* In5N2PAs2 [R3m, No. 160]: DFT (r2SCAN) formation energy -0.06 eV/atom
* AlGaB2N4 [R3m, No. 160]: MACE-MPA-0 (machine-learned potential) lowest q = 0 optical phonon frequency ν_opt (minus sign if imaginary) 110.2 cm^-1
* IrCe [P63/mmc, No. 194]: HISS N(E) within ~0.2 eV of EF 0.701 states/eV per atom, mean Fermi velocity ⟨vF⟩ 4.152 10⁵ m/s
* Fe5S4 [I4/m]: DFT-PBEsol C13 109.1 GPa, C33 284.7 GPa, C44 88.48 GPa, Γ-point frequency of the computational cell's topmost phonon branch 464.2 cm^-1, maximum local spin moment 0.931 μ_B, Poisson's ratio (Voigt–Reuss–Hill average) 0.295
* MgCd2O3 [Cc]: DFT (LDA) (remark: doubtful: it includes the strain energy of another functional's geometry) formation energy -1.62 eV/atom
* Ba4Te3O [Pm-3m, No. 221]: DFT-PBEsol (remark: doubtful) average electronic part of the relative permittivity 6.201, mean long-wavelength refractive index 2.490
* AuRbH2I4 [I222, No. 23], at the lattice parameters of RbAgH2I4: DFT-PBEsol average electronic part of the relative permittivity 4.678, mean long-wavelength refractive index 2.163
* Z phase (CrTaN): DFT (r2SCAN) V/N 11.0 Å^3/atom